Computed values

Ir(111) on corundum-structured Ga2O3(0001) | r²SCAN+rVV10 | interfacial spacing d: 2.18 angstrom
Pd(111) on InTaO4(−111) | r²SCAN+rVV10 | interfacial spacing d: 1.85 angstrom
CuZn(110) on Ti-terminated CaTiO3(010) | r²SCAN+rVV10 | interfacial spacing d: 2.40 angstrom
Os(0001) on Ca-terminated CaSnO3(010) | r²SCAN+rVV10 | interfacial spacing d: 2.36 angstrom
Au(001) on NaCl(001) | r²SCAN+rVV10 | interfacial spacing d: 2.99 angstrom
Ir(111) on In2O3(110) (bixbyite structure) | r²SCAN+rVV10 | interfacial spacing d: 1.77 angstrom
AgMg(110) on AlN(10−10) | r²SCAN+rVV10 | interfacial spacing d: 2.30 angstrom
Cu(111) on AlN(10−10) | r²SCAN+rVV10 | interfacial spacing d: 2.09 angstrom
Ni(111) on RuB2(110) | r²SCAN+rVV10 | interfacial spacing d: 1.60 angstrom
Na(110) on LaOBr(001) | r²SCAN+rVV10 | interfacial spacing d: 2.87 angstrom
In(101) on ZrO2-terminated BaZrO3(001) | r²SCAN+rVV10 | interfacial spacing d: 2.68 angstrom
RuAl(110) on zinc blende-structured SiC(110) | r²SCAN+rVV10 | interfacial spacing d: 1.85 angstrom
Li(110) on ε-TaN-structured TaN(10−11) | r²SCAN+rVV10 | interfacial spacing d: 1.35 angstrom
Ga(010) on GaN(11−20) | r²SCAN+rVV10 | interfacial spacing d: 1.75 angstrom
Bi(0001) on YVO4(110) | r²SCAN+rVV10 | interfacial spacing d: 2.73 angstrom
Ni(111) on SrO-terminated SrTiO3(001) | r²SCAN+rVV10 | interfacial spacing d: 2.37 angstrom